Within r2SCAN, tetragonal Ti2Pd2In [No. 136] is found to have a Ti 3d projected DOS at the Fermi level (states/eV per Ti atom) of 1.13, a Pd 4d projected DOS at the Fermi level (states/eV per Pd atom) of 0.15, an In 5s projected DOS at the Fermi level (states/eV per In atom) of 0.022 and an In 5p projected DOS at the Fermi level (states/eV per In atom) of 0.33. Within r2SCAN, hexagonal TiCrGaC [No. 186] is found to have a Ti 3d projected DOS at the Fermi level (states/eV per Ti atom) of 0.51, a Cr 3d projected DOS at the Fermi level (states/eV per Cr atom) of 0.66, a Ga 4s projected DOS at the Fermi level (states/eV per Ga atom) of 0.010, a Ga 4p projected DOS at the Fermi level (states/eV per Ga atom) of 0.11 and a C 2p projected DOS at the Fermi level (states/eV per C atom) of 0.053. Within r2SCAN, tetragonal Ti2MoNi9 [No. 123] is found to have a Ti 3d projected DOS at the Fermi level (states/eV per Ti atom) of 0.55, a Mo 4d projected DOS at the Fermi level (states/eV per Mo atom) of 2.44 and a Ni 3d projected DOS at the Fermi level (states/eV per Ni atom) of 0.36. Within r2SCAN, tetragonal Ba2Au3Al4Ge [No. 115] is found to have a Ba 5d projected DOS at the Fermi level (states/eV per Ba atom) of 0.68, an Au 5d projected DOS at the Fermi level (states/eV per Au atom) of 0.090, an Al 3p projected DOS at the Fermi level (states/eV per Al atom) of 0.54, a Ge 4s projected DOS at the Fermi level (states/eV per Ge atom) of 0.083 and a Ge 4p projected DOS at the Fermi level (states/eV per Ge atom) of 0.39. Within r2SCAN, monoclinic CoRh3As4 [No. 6] is found to have a Co 3d projected DOS at the Fermi level (states/eV per Co atom) of 0.40, a Rh 4d projected DOS at the Fermi level (states/eV per Rh atom) of 0.31, an As 4s projected DOS at the Fermi level (states/eV per As atom) of 0.047 and an As 4p projected DOS at the Fermi level (states/eV per As atom) of 0.17. TaIr2Ge2 [Pnnm] was studied in r2SCAN, where its Ta 5d projected DOS at the Fermi level (states/eV per Ta atom) equals 0.91, its Ir 5d projected DOS at the Fermi level (states/eV per Ir atom) equals 0.38, its Ge 4s projected DOS at the Fermi level (states/eV per Ge atom) equals 0.018 and its Ge 4p projected DOS at the Fermi level (states/eV per Ge atom) equals 0.12. orthorhombic YFe2AsN [No. 63] was studied in r2SCAN, where its Y 4d projected DOS at the Fermi level (states/eV per Y atom) equals 0.20, its Fe 3d projected DOS at the Fermi level (states/eV per Fe atom) equals 0.47, its As 4s projected DOS at the Fermi level (states/eV per As atom) equals 0.010, its As 4p projected DOS at the Fermi level (states/eV per As atom) equals 0.056 and its N 2p projected DOS at the Fermi level (states/eV per N atom) equals 0.066. Within r²SCAN+rVV10, monoclinic Cr5Te8 is found to have a Cr 3d projected DOS at the Fermi level (states/eV per Cr atom) of 0.21, a Te 5s projected DOS at the Fermi level (states/eV per Te atom) of 0.011 and a Te 5p projected DOS at the Fermi level (states/eV per Te atom) of 0.31.